Calculated properties

PBE predicts that Rh2CoNiTi2Al2 in Cmmm (remark: doubtful) has a largest atomic spin magnetic moment of 0.580 μ_B.
MACE-MPA-0 (machine-learned potential) gives a neutral sulfur vacancy (next to 4 Cd) in monoclinic MgCd<sub>5</sub>S<sub>3</sub>Te<sub>3</sub> in Pm, monoclinic (relative to the pure elements, supercell of 24 atoms) a formation energy E<sub>f</sub> of 2.70 eV.
PBE gives tetragonal Na<sub>3</sub>PS<sub>4</sub> a direction-averaged hole mass m<sub>h</sub> (harmonic mean) of 1.065 m_0.
LDA predicts that TaTiPN in I-4m2 has a mass per unit volume of 8.982 g cm⁻³, a mean nearest-neighbor separation of 2.127 Å, a lattice constant a of 4.703 Å, a lattice parameter c of 9.153 Å, a mean N–neighbor distance (6 nearest neighbors) of 2.258 Å and a mean P–neighbor distance (6 nearest neighbors) of 2.419 Å.
r2SCAN+rVV10 predicts that monoclinic ZrSnS<sub>4</sub> in P2/m, monoclinic has a lowest Γ-point phonon frequency excluding acoustic modes (imaginary reported as negative) of 44.87 cm⁻¹.
r2SCAN predicts that the (11-20) surface of In2GaAlP4 in P3m1 (10.1 Å film) has an EA of 3.77 eV.
HSE03 gives orthorhombic KC in Immm, orthorhombic a calculated band-gap energy of 4.27 eV.
HSE06 gives the (001) facet of B20 FeSi (8.8 Å thick) a largest atomic spin magnetic moment of 2.764 μ_B.
PBE gives the (10-11) surface of ilmenite-type ZnSnO3 in R-3 (8.8 Å film) an EA of 5.63 eV.
r2SCAN gives the (100) facet of orthorhombic InAl<sub>2</sub>SbAs<sub>2</sub> in Imm2, orthorhombic (6.3 Å thick) an IP of 5.15 eV.
optB88-vdW predicts that TiSnSe4 in P3m1 has a calculated HOMO-LUMO energy gap ΔE<sub>HL</sub> of 0.000 eV.
HSE06 predicts that Ti2Cl3Br3 in R3 has a net magnetic moment μ of 0.25 μB/atom.